DFT results

HSE06 + SOC run on CrGa4 (#229), holes finished: thermopower S with 1e+18 carriers/cm³ at 600 K = 28 μV K⁻¹, thermopower S with 1e+19 carriers/cm³ at 600 K = 30 μV K⁻¹, thermopower S with 1e+20 carriers/cm³ at 600 K = 41 μV K⁻¹, thermopower S with 1e+21 carriers/cm³ at 600 K = 62 μV K⁻¹
r²SCAN + SOC run on orthorhombic silver indium sulfide, n-type conduction finished: thermopower S with 1e+18 carriers/cm³ at 600 K = -340 μV K⁻¹, thermopower S with 1e+19 carriers/cm³ at 600 K = -160 μV K⁻¹, thermopower S with 1e+20 carriers/cm³ at 600 K = -52 μV K⁻¹
HSE06 run on PbFCl-type neodymium oxychloride, holes finished: thermopower S with 1e+18 carriers/cm³ at 600 K = 829 μV K⁻¹, thermopower S with 1e+19 carriers/cm³ at 600 K = 631 μV K⁻¹, thermopower S with 1e+20 carriers/cm³ at 600 K = 433 μV K⁻¹, thermopower S with 1e+21 carriers/cm³ at 600 K = 238 μV K⁻¹
r²SCAN + SOC run on As2Ca3P (#189), holes (remark: The undoped crystal's own electrons and holes change the coefficient by 10 μV/K or more up to 10¹⁹ per cm³ at 300 K, up to 10²⁰ at 600 K and up to 10²⁰ at 900 K, and the second set's often at heavier doping and lower temperature too. Those values, of which some even have their sign reversed, hang on the gap, and on giving electrons and holes the same relaxation time. r2SCAN usually makes a gap too narrow. HSE06 gives these bands a gap of 0.37 eV) finished: thermopower S with 1e+18 carriers/cm³ at 600 K = -164 μV K⁻¹, thermopower S with 1e+19 carriers/cm³ at 600 K = -108 μV K⁻¹, thermopower S with 1e+20 carriers/cm³ at 600 K = 134 μV K⁻¹, thermopower S with 1e+21 carriers/cm³ at 600 K = 57 μV K⁻¹
r²SCAN + SOC run on Ga2Mg2S3Se2 (#164), n-type conduction finished: thermopower S with 1e+18 carriers/cm³ at 600 K = -411 μV K⁻¹, thermopower S with 1e+19 carriers/cm³ at 600 K = -229 μV K⁻¹, thermopower S with 1e+20 carriers/cm³ at 600 K = -129 μV K⁻¹
HSE06 + SOC run on rhombohedral pyrochlore La3O14Sb3Zn2, holes finished: thermopower S with 1e+18 carriers/cm³ at 600 K = 708 μV K⁻¹, thermopower S with 1e+19 carriers/cm³ at 600 K = 510 μV K⁻¹, thermopower S with 1e+20 carriers/cm³ at 600 K = 314 μV K⁻¹, thermopower S with 1e+21 carriers/cm³ at 600 K = 132 μV K⁻¹
HSE06 + SOC run on Mo2Se6W (#156), n-type conduction finished: thermopower S with 1e+18 carriers/cm³ at 600 K = -687 μV K⁻¹, thermopower S with 1e+19 carriers/cm³ at 600 K = -489 μV K⁻¹, thermopower S with 1e+20 carriers/cm³ at 600 K = -294 μV K⁻¹, thermopower S with 1e+21 carriers/cm³ at 600 K = -119 μV K⁻¹
r²SCAN + SOC run on B20 rhodium silicide (#198), holes (remark: The undoped crystal's own electrons and holes change the coefficient by 10 μV/K or more up to 10²¹ per cm³ at 300 K, up to 10²¹ at 600 K and up to 10²¹ at 900 K, and the second set's often at heavier doping and lower temperature too. Those values hang on the overlap, and on giving electrons and holes the same relaxation time. HSE06 gives these bands no gap) finished: thermopower S with 1e+18 carriers/cm³ at 600 K = 23 μV K⁻¹, thermopower S with 1e+19 carriers/cm³ at 600 K = 23 μV K⁻¹, thermopower S with 1e+20 carriers/cm³ at 600 K = 28 μV K⁻¹, thermopower S with 1e+21 carriers/cm³ at 600 K = 56 μV K⁻¹
HSE06 + SOC run on As2BRb3 (#15), holes finished: thermopower S with 1e+18 carriers/cm³ at 600 K = 681 μV K⁻¹, thermopower S with 1e+19 carriers/cm³ at 600 K = 483 μV K⁻¹, thermopower S with 1e+20 carriers/cm³ at 600 K = 289 μV K⁻¹, thermopower S with 1e+21 carriers/cm³ at 600 K = 115 μV K⁻¹
HSE06 + SOC run on ordered Mg0.2Cd0.8O (#82), n-type conduction finished: thermopower S with 1e+18 carriers/cm³ at 600 K = -395 μV K⁻¹, thermopower S with 1e+19 carriers/cm³ at 600 K = -206 μV K⁻¹, thermopower S with 1e+20 carriers/cm³ at 600 K = -69 μV K⁻¹
r²SCAN + SOC run on wolframite-type scandium tantalate (#13), holes finished: thermopower S with 1e+18 carriers/cm³ at 600 K = 841 μV K⁻¹, thermopower S with 1e+19 carriers/cm³ at 600 K = 643 μV K⁻¹, thermopower S with 1e+20 carriers/cm³ at 600 K = 445 μV K⁻¹, thermopower S with 1e+21 carriers/cm³ at 600 K = 252 μV K⁻¹
r²SCAN + SOC run on titanium niobium oxide (#8), holes (remark: The holes are so heavy that they may hop rather than move in bands, which the calculation assumes) finished: thermopower S with 1e+18 carriers/cm³ at 600 K = 743 μV K⁻¹, thermopower S with 1e+19 carriers/cm³ at 600 K = 544 μV K⁻¹, thermopower S with 1e+20 carriers/cm³ at 600 K = 345 μV K⁻¹, thermopower S with 1e+21 carriers/cm³ at 600 K = 137 μV K⁻¹